* Al(CH3)3 adsorbed on Mo(110) with an Al precoverage of 14.3 nm⁻², lateral cell area: 1.12 nm²: RPBE//rev-vdW-DF2 (remark: the same calculation in rev-vdW-DF2 missed its lab check on clean surfaces; an adsorbed state may be short-lived) adsorption energy (negative if bound) 0.15 eV, change in adsorption energy from the clean surface (positive if weaker) 0.71 eV
* amorphous In-Ga oxide (In:Ga = 1:5), Ga atom (with a share of the trapped electrons; neighbours O at 1.94, 2.00, 2.01 and 2.20 Å; nearest metal Ga at 2.54 Å; 3.38 Å from the defect) at interstitial H (charge -1; as a hydroxyl; nearest metals Ga at 2.4 Å, Ga at 2.5 Å, Ga at 2.5 Å, Ga at 2.7 Å and Ga at 2.8 Å): r2SCAN ΔSCF (remark: not checked against measurements; a learned potential made the glass; metals trap two of the electrons, and in HSE06 such forms are almost never as stable as charge +1; without the cell's charged background, about 0.2 eV higher per unit of positive charge) core-level Ga 2p binding-energy shift (relative to its element's mean in the defect-free film) -0.25 eV